First-principles data

| compound | space group | system | method | result |
|---|---|---|---|---|
| rhombohedral ReVS4 | R3m, no. 160 | - | PBEsol+DMFT | largest paramagnetic-state d-shell local moment at long times 0.378 μ_B; highest instantaneous on-site magnetic moment of the d electrons 1.827 μ_B; quasiparticle mass enhancement factor m*/m_b 1.119 |
| trigonal ZnHg2SSe2 | P3m1, no. 156 | at a pressure of 1.5 GPa | MS-B86bl | atomic volume 20.8 Å³ per atom |
| tetragonal AgHg5Cu | I4mm, no. 107 | - | HSE06 hybrid DFT | DOS near E_F (about ±0.2 eV) 0.264 states/eV per atom |
| orthorhombic Cu2CdGeTe4 | Ama2, no. 40 | - | r2SCAN meta-GGA | heat of formation -0.17 eV/atom |